monoclinic tin germanide (SnGe₂) (Cm) by PBE+D3(BJ) => energy of formation 0.1 eV/atom